First-principles data

Calculations on orthorhombic Ca2PtAu5Al4 (Cmmm, no. 65) with GGA-PBEsol (remark: doubtful: the cell and its end members may not have kept one structure) yield a CaPt3Al2–CaAu3Al2 mixing energy (P6/mmm endmembers as reference) of 7.045 meV/atom.
With optB86b-vdW, we obtain for orthorhombic Ca2Pt3Au3Al4 (Cmmm, no. 65) (remark: doubtful: the cell and its end members may not have kept one structure) a CaPt3Al2–CaAu3Al2 mixing energy (P6/mmm endmembers as reference) of 23.12 meV/atom.